Compound & Space group & Case & Method & Remark & Result \\
\hline
TlCa$_{5}$Co$_{2}$Se$_{8}$O$_{24}$ & C2, monoclinic & - & r2SCAN+U & the magnetic order is undecided & maximum local moment m$_{max}$ 2.50 μ_B; μ$_{0M}$ 0.11 T; energy by which FM order is favored over the best competing order 0.0 meV per magnetic atom \\
Zr$_{2}$YN$_{3}$(10$\bar{1}$3) surface & P$\bar{3}$m1, trigonal & - & r²SCAN & - & work function Φ 2.43 eV \\
AlCu$_{7}$ & Fm$\bar{3}$m, cubic & - & r²SCAN & - & computed E$_{g}$ 0.00 eV \\
In$_{2}$Ge$_{2}$S$_{5}$ & Pna2$_{1}$, orthorhombic & - & HSE & - & computed E$_{g}$ 2.52 eV \\
Sn$_{3}$Na$_{2}$O$_{7}$ & P$\bar{1}$, triclinic & - & HSE & - & computed direct gap E$_{g}$^dir 4.02 eV; computed band-gap energy (incl. SOC) 3.91 eV \\
Ti$_{5}$Ge$_{3}$ & I4/mcm, tetragonal & - & GGA-PBEsol & - & mass per unit volume 6.13 g/cm³; E$_{compound}$ − E$_{competing}$ phases 31 meV/atom; density of states at the Fermi level 0.67 per eV per atom \\
KBa3SbTe2 & Cc & - & HSE & - & computed direct gap E$_{g}$^dir 2.24 eV; computed band-gap energy (incl. SOC) 2.02 eV \\
Ni$_{3}$Gd & R$\bar{3}$m, rhombohedral & neutral missing Ni atom ($\mathrm{V_{Ni}}$) & r²SCAN & - & net magnetic moment of the vacancy supercell relative to the pristine supercell 1 μ_B \\
Mg$_{4}$CuO$_{5}$ & C2/m, monoclinic & - & r2SCAN+U & - & bulk modulus B 162 GPa \\
Si$_{39}$C$_{41}$ & I$\bar{4}$, tetragonal & - & HSE & - & computed E$_{g}$ 2.22 eV \\
Al$_{31}$CdAs$_{31}$Po & R3m, rhombohedral & - & r2SCANh & - & mass per unit volume 3.90 g/cm³; E$_{compound}$ − E$_{competing}$ phases 26 meV/atom \\
SnPO$_{4}$F(11$\bar{2}$) surface & C2/c, monoclinic & - & r²SCAN & - & ionisation energy 8.56 eV \\